DFT results

## Ni1 Sc2 Zn1 (P4/mmm, #123)
DFT (r2SCAN) results
shortest Sc–Ni distance: 2.80 Å
shortest Sc–Zn distance: 2.80 Å

## TlCdMnBr5 (C2/c)
r2SCAN+U+rVV10 results
shortest Mn–Br distance: 2.50 Å
shortest Cd–Br distance: 2.66 Å
shortest Tl–Br distance: 3.26 Å

## Ag1 Bi5 Sr8 (I$\bar{4}$, #82)
r2SCAN+rVV10 results
shortest Sr–Bi distance: 3.33 Å
shortest Sr–Ag distance: 3.44 Å

## Mn2P5O15 (P2/c)
r2SCAN+U results
shortest P–O distance: 1.48 Å
shortest Mn–O distance: 1.97 Å

## Au3 Ba7 Rh1 (Cm, #8)
DFT (r2SCAN) results
shortest Ba–Rh distance: 2.88 Å
shortest Ba–Au distance: 3.24 Å

## EuCo2Al9 (P6/mmm)
DFT (r2SCAN) results
shortest Co–Al distance: 2.26 Å
shortest Eu–Al distance: 3.49 Å

## Ag1 Rb2 S6 U2 (C2/m, #12)
r2SCAN+rVV10 results
shortest U–S distance: 2.65 Å
shortest Ag–S distance: 2.78 Å
shortest Rb–S distance: 3.28 Å

## Ni3InSn5 (P6/mmm)
DFT (r2SCAN) results
closest Ni–Ni contact distance: 2.59 Å
shortest Ni–Sn distance: 2.59 Å
shortest In–Sn distance: 3.47 Å

## Fr1 Np1 S2 (P6$_{3}$/mmc, #194)
r2SCAN+rVV10 results
shortest Np–S distance: 2.84 Å
shortest Fr–S distance: 3.56 Å

## MnPt6Al (P4/mmm)
DFT (r2SCAN) results
shortest Pt–Al distance: 2.74 Å
closest Pt–Pt contact distance: 2.74 Å
shortest Mn–Pt distance: 2.76 Å

## SrPdAs (I41md)
DFT (r2SCAN) results
shortest Pd–As distance: 2.49 Å
shortest Sr–As distance: 3.30 Å

## In2 Mg3 S6 (P3m1, #156)
r2SCAN+rVV10 results
shortest Mg–S distance: 2.40 Å
shortest In–S distance: 2.41 Å